DFT results

TiIr3 on InGaAs2(001) by r²SCAN → interfacial energy σ 1.16 J/m2
film of GdB<sub>2</sub> on AlN(10-10) by r²SCAN → interfacial energy σ 1.81 J/m2
film of YGa<sub>2</sub> on GaAs(110) by r²SCAN → interfacial energy σ 0.51 J/m2
film of Nb<sub>3</sub>Sn on O-terminated diamond(001) by r²SCAN → interfacial energy σ -4.01 J/m2